Calculated properties

1. spinel cadmium chromium selenide (space group Fd-3m): DFT (r2SCAN) lattice vibrational free energy at 50 K 31 meV/atom, lattice vibrational free energy at 100 K 27 meV/atom, lattice vibrational free energy at 200 K 8 meV/atom, lattice vibrational free energy at 298 K -22 meV/atom, lattice vibrational free energy at 600 K -156 meV/atom, lattice vibrational free energy at 1000 K -393 meV/atom
2. K2Pb2Ge2O7 (space group P-3): DFT (r2SCAN) lattice vibrational free energy at 50 K 55 meV/atom, lattice vibrational free energy at 100 K 51 meV/atom, lattice vibrational free energy at 200 K 34 meV/atom, lattice vibrational free energy at 298 K 9 meV/atom, lattice vibrational free energy at 600 K -107 meV/atom, lattice vibrational free energy at 1000 K -316 meV/atom
3. SC16 gallium arsenide: DFT (r2SCAN) lattice vibrational free energy at 50 K 31 meV/atom, lattice vibrational free energy at 100 K 27 meV/atom, lattice vibrational free energy at 200 K 8 meV/atom, lattice vibrational free energy at 298 K -21 meV/atom, lattice vibrational free energy at 600 K -155 meV/atom, lattice vibrational free energy at 1000 K -393 meV/atom
4. YPdGa (space group Pnma): DFT (r2SCAN) lattice vibrational free energy at 50 K 23 meV/atom, lattice vibrational free energy at 100 K 18 meV/atom, lattice vibrational free energy at 200 K -6 meV/atom, lattice vibrational free energy at 298 K -41 meV/atom, lattice vibrational free energy at 600 K -193 meV/atom, lattice vibrational free energy at 1000 K -454 meV/atom
5. EuPdP (space group P63/mmc): DFT (r2SCAN) lattice vibrational free energy at 50 K 27 meV/atom, lattice vibrational free energy at 100 K 22 meV/atom, lattice vibrational free energy at 200 K -1 meV/atom, lattice vibrational free energy at 298 K -34 meV/atom, lattice vibrational free energy at 600 K -181 meV/atom, lattice vibrational free energy at 1000 K -435 meV/atom
6. IrS4 (space group P21/c): r2SCAN+rVV10 lattice vibrational free energy at 50 K 47 meV/atom, lattice vibrational free energy at 100 K 45 meV/atom, lattice vibrational free energy at 200 K 32 meV/atom, lattice vibrational free energy at 298 K 10 meV/atom, lattice vibrational free energy at 600 K -97 meV/atom, lattice vibrational free energy at 1000 K -296 meV/atom
7. dehydroxylated pyrophyllite (Al2Si4O11) (space group P-1): r2SCAN+rVV10 lattice vibrational free energy at 50 K 102 meV/atom, lattice vibrational free energy at 100 K 101 meV/atom, lattice vibrational free energy at 200 K 96 meV/atom, lattice vibrational free energy at 298 K 85 meV/atom, lattice vibrational free energy at 600 K 23 meV/atom, lattice vibrational free energy at 1000 K -110 meV/atom
8. MgB12C2 (space group C2/c): DFT (r2SCAN) lattice vibrational free energy at 50 K 133 meV/atom, lattice vibrational free energy at 100 K 133 meV/atom, lattice vibrational free energy at 200 K 131 meV/atom, lattice vibrational free energy at 298 K 127 meV/atom, lattice vibrational free energy at 600 K 92 meV/atom, lattice vibrational free energy at 1000 K 0.0 meV/atom
9. B2 HfCo (space group Pm-3m): DFT (r2SCAN) lattice vibrational free energy at 50 K 28 meV/atom, lattice vibrational free energy at 100 K 24 meV/atom, lattice vibrational free energy at 200 K 4 meV/atom, lattice vibrational free energy at 298 K -27 meV/atom, lattice vibrational free energy at 600 K -165 meV/atom, lattice vibrational free energy at 1000 K -408 meV/atom
10. Li2HgGeSe4 (space group I-42m): r2SCAN+rVV10 lattice vibrational free energy at 50 K 34 meV/atom, lattice vibrational free energy at 100 K 28 meV/atom, lattice vibrational free energy at 200 K 6 meV/atom, lattice vibrational free energy at 298 K -26 meV/atom, lattice vibrational free energy at 600 K -166 meV/atom, lattice vibrational free energy at 1000 K -411 meV/atom
11. potassium strontium vanadate (KSrVO4) (space group P212121): DFT (r2SCAN) lattice vibrational free energy at 50 K 61 meV/atom, lattice vibrational free energy at 100 K 59 meV/atom, lattice vibrational free energy at 200 K 46 meV/atom, lattice vibrational free energy at 298 K 25 meV/atom, lattice vibrational free energy at 600 K -78 meV/atom, lattice vibrational free energy at 1000 K -268 meV/atom
12. MgAs2Te4 (space group R-3m): r2SCAN+rVV10 lattice vibrational free energy at 50 K 20 meV/atom, lattice vibrational free energy at 100 K 13 meV/atom, lattice vibrational free energy at 200 K -15 meV/atom, lattice vibrational free energy at 298 K -54 meV/atom, lattice vibrational free energy at 600 K -219 meV/atom, lattice vibrational free energy at 1000 K -498 meV/atom
13. iron(III) niobate (FeNbO4) (space group C2/m): r2SCAN+U lattice vibrational free energy at 50 K 69 meV/atom, lattice vibrational free energy at 100 K 68 meV/atom, lattice vibrational free energy at 200 K 60 meV/atom, lattice vibrational free energy at 298 K 45 meV/atom, lattice vibrational free energy at 600 K -37 meV/atom, lattice vibrational free energy at 1000 K -201 meV/atom
14. ZnSiP (space group C2/m): DFT (r2SCAN) lattice vibrational free energy at 50 K 47 meV/atom, lattice vibrational free energy at 100 K 44 meV/atom, lattice vibrational free energy at 200 K 30 meV/atom, lattice vibrational free energy at 298 K 6 meV/atom, lattice vibrational free energy at 600 K -105 meV/atom, lattice vibrational free energy at 1000 K -310 meV/atom
15. BaNiNpO6 (space group C2): r2SCAN+U lattice vibrational free energy at 50 K 58 meV/atom, lattice vibrational free energy at 100 K 55 meV/atom, lattice vibrational free energy at 200 K 43 meV/atom, lattice vibrational free energy at 298 K 22 meV/atom, lattice vibrational free energy at 600 K -78 meV/atom, lattice vibrational free energy at 1000 K -268 meV/atom
16. Ca3In2Si3O12 (space group Ia-3d): DFT (r2SCAN) lattice vibrational free energy at 50 K 80 meV/atom, lattice vibrational free energy at 100 K 79 meV/atom, lattice vibrational free energy at 200 K 72 meV/atom, lattice vibrational free energy at 298 K 59 meV/atom, lattice vibrational free energy at 600 K -16 meV/atom, lattice vibrational free energy at 1000 K -168 meV/atom